First-principles data

Crystal; Case; Method; Remark; O 1s core-level binding energy (CLBE, from the surface's pre-adsorption vacuum level, aligned to one measured peak) [eV]; XPS chemical shift of O 1s from the substrate component [eV]; Initial-state part of BE(O 1s) − BE(substrate O 1s) [eV]; Relaxation contribution to the O 1s chemical shift with respect to the substrate peak [eV]
amorphous SiO₂ with a surface OH density of 4.1 nm⁻²; "O atom (in C7H9O2Si; bonded to C and Si) of the adsorbed product of the step O-SiPh(OMe)2* + H2O → O-SiPh(OH)(OMe)* + MeOH (earlier: SiPh(OMe)3 binds at O-H and loses OMe as MeOH), 0.69 nm⁻² coverage"; r2SCAN ΔSCF on r2SCAN+rVV10 geometries; "its lab check passed, but had no case like this; one small patch, and a learned potential made the glass; the surface is metastable, as it has a lower form; the product may have lower forms"; 538.23; 0.02; -0.21; 0.23